DFT results

bare Cu(111), surface Cu atom (bonded to 9 Cu, and to C and W of the adsorbate; 0.1 Å above the adsorbate-free surface's top heavy atom; one of 2 alike) beside reacted W(CO)6 (split into C5O5W (on Cu) and CO (on Cu)), coverage 1.14 per nm² | PBEsol ΔSCF on r²SCAN+rVV10 geometries (remark: its lab check passed, but had no case like this; other products may be lower) | BE(Cu 2p3/2) relative to the Fermi edge with single-line experimental calibration 932.75 eV | Cu 2p3/2 core-level shift with respect to the substrate line -0.06 eV